Computed values

Y3GaSe4S2 (No. 1) / DFT-PBEsol / alloy formation enthalpy from the Cmc21 parent compounds Y3GaS6 and Y3GaSe6: 4.982 meV per atom
Y6Ga2Se9S3 (No. 1) / DFT-PBEsol / alloy formation enthalpy from the Cmc21 parent compounds Y3GaS6 and Y3GaSe6: 1.182 meV per atom